{"compound": "Al transport along the Σ11 (113)/[11̄0] symmetric tilt grain boundary in face-centred cubic Cu", "method": "RPBE", "remark": "the same calculation in r2SCAN missed its lab check", "relative energy of substitutional Al, referenced to the most stable Al state there [eV]": 0.00, "energy of the Al–vacancy pair on the Cu lattice sites above the Al ground-state configuration there [eV]": 0.83, "energy of the Al interstitial/interstitialcy relative to the lowest-energy Al configuration there [eV]": 1.78}
{"compound": "Al diffusion along the coincidence interface of Cu(111) with Ta-terminated WC-type TaN(0001)", "system": "matched at 4:3 surface cells, rotated by 30°, TaN strained by -0.6% and -0.6%", "method": "r²SCAN", "remark": "this method missed its lab check; an idealized interface", "relative energy of substitutional Al, referenced to the most stable Al state there [eV]": 0.00, "energy of the Al–vacancy pair on the Cu lattice sites above the Al ground-state configuration there [eV]": 0.59, "energy of the Al interstitial/interstitialcy relative to the lowest-energy Al configuration there [eV]": 0.87}